Simulation summary

The reaction I(g) → I(surface) on I-covered Al(110) at a coverage of 13.3 I atoms/nm², starting from the clean surface (0.90 nm² surface cell) was studied in rev-vdW-DF2//r2SCAN+rVV10 (remark: r2SCAN+rVV10 missed its lab check; a rebuilt layer, which a real surface needn't reach), where its ΔEr averaged over coverage from 0 to this value equals -2.31 eV. The reaction HCl(g) → Cl(surface) + 1/2 H2(g) on Cl adsorbed on clean Si(100)-p(2×2) with tilted dimers, 3.4 atoms/nm² (1.18 nm² surface cell) was studied in RPBE//r2SCAN+rVV10 (remark: r2SCAN+rVV10 missed its lab check on metals), where its ΔEr averaged over coverage from 0 to this value equals -1.46 eV. The reaction O(surface) + 2 HF(g) → 2 F(surface) + H2O(g) on rearranged form of bare monoclinic HfO2(001), after replacing 8.5 O per nm² by 2 F each (1.05 nm² cell) was studied in RPBE//r2SCAN+rVV10 (remark: not checked against measurements; a rebuilt layer, which a real surface needn't reach), where its ΔEr averaged over coverage from 0 to this value equals -1.48 eV and its coverage-averaged reaction energy, 5.7 nm⁻² → this coverage equals -0.89 eV. Within RPBE//r2SCAN+rVV10, the reaction Cl(g) → Cl(surface) on Cl-covered Cu(110) at a coverage of 16.7 Cl atoms/nm², starting from the clean surface (0.72 nm² surface cell) (remark: r2SCAN+rVV10 missed its lab check; a rebuilt layer, which a real surface needn't reach) is found to have a ΔEr averaged over coverage from 0 to this value of -2.41 eV.